DFT results

WSeTe, sheet / LDA (remark: doubtful) / IP 5.57 eV
indium monosulfide (InS), two-dimensional (2D) nanosheet / rev-vdW-DF2 / IP 6.67 eV
ZnPbTe₂, two-dimensional (2D) nanosheet / AM05 (remark: doubtful) / IP 5.37 eV
PtSnSe₄, two-dimensional (2D) nanosheet, uniaxially strained in-plane by +2.4%, normal to a shortest lattice vector, remaining dimensions unchanged / LDA / IP 5.60 eV
stannous chloride (SnCl₂), two-dimensional (2D) nanosheet, lattice fixed to that of PbCl₂ / HSE03 / IP 7.06 eV
Sn₂SSe₃, two-dimensional (2D) nanosheet / LDA (remark: doubtful) / IP 6.31 eV
chromium germanium telluride (CrGeTe₃), two-dimensional (2D) nanosheet, in-plane strain: +1.2%, biaxial / PBEsol / IP 5.03 eV
tin selenide (SnSe), two-dimensional (2D) nanosheet / revPBE / IP 3.98 eV
Bi2Te3, sheet, -1% biaxial strain in its plane / PW91 (remark: doubtful: the k-points may have missed a band edge, or a crossing of bands) / IP 5.43 eV
PtHfS₂Se₂, two-dimensional (2D) nanosheet, in-plane strain: +1.6%, biaxial / LDA (remark: doubtful) / IP 6.08 eV
SbScSeTe₂, two-dimensional (2D) nanosheet / LDA (remark: doubtful) / IP 4.42 eV
SnZrS₄, two-dimensional (2D) nanosheet, in-plane strain: +0.5%, biaxial / PBE / IP 6.63 eV